## ThRhSn (#189)
r²SCAN results
G: 52.7 GPa
modulus of elasticity: 139 GPa
Poisson's ratio: 0.32
calculated density: 11.1 g/cm³
bulk modulus under hydrostatic loading: 128 GPa
universal anisotropy index (5G_V/GR + KV/KR − 6): 0.07

## Mn₃Rh₄Si (#139)
r²SCAN results
G: 97.8 GPa
modulus of elasticity: 251 GPa
Poisson's ratio: 0.28
calculated density: 9.28 g/cm³
bulk modulus under hydrostatic loading: 194 GPa
universal anisotropy index (5G_V/GR + KV/KR − 6): 0.08

## Ta₃Nb₇ (#12)
r²SCAN results
G: 41.1 GPa
modulus of elasticity: 115 GPa
Poisson's ratio: 0.40
calculated density: 11 g/cm³
bulk modulus under hydrostatic loading: 184 GPa
universal anisotropy index (5G_V/GR + KV/KR − 6): 0.43

## MnSb₄SeS₆ (#12)
r2SCAN+rVV10 results
G: 19.3 GPa
modulus of elasticity: 48.3 GPa
Poisson's ratio: 0.25
calculated density: 4.66 g/cm³
bulk modulus under hydrostatic loading: 28.5 GPa
universal anisotropy index (5G_V/GR + KV/KR − 6): 2.3

## Sr₆Cr₂RuO₁₂ (#2)
r2SCAN+U results
G: 79.8 GPa
modulus of elasticity: 200 GPa
Poisson's ratio: 0.25
calculated density: 5.49 g/cm³
bulk modulus under hydrostatic loading: 136 GPa
universal anisotropy index (5G_V/GR + KV/KR − 6): 0.07

## HfAgSi (#187)
r²SCAN results
G: 53.3 GPa
modulus of elasticity: 142 GPa
Poisson's ratio: 0.34
calculated density: 10.2 g/cm³
bulk modulus under hydrostatic loading: 142 GPa
universal anisotropy index (5G_V/GR + KV/KR − 6): 1.1

## Ca₂Mg₃Pt₂Sn (#8)
r²SCAN results
G: 26.0 GPa
modulus of elasticity: 68.1 GPa
Poisson's ratio: 0.31
calculated density: 6.10 g/cm³
bulk modulus under hydrostatic loading: 58.8 GPa
universal anisotropy index (5G_V/GR + KV/KR − 6): 1.3

## CrAgAl₂ (#123)
r²SCAN results
G: 64.9 GPa
modulus of elasticity: 164 GPa
Poisson's ratio: 0.26
calculated density: 5.89 g/cm³
bulk modulus under hydrostatic loading: 112 GPa
universal anisotropy index (5G_V/GR + KV/KR − 6): 1.0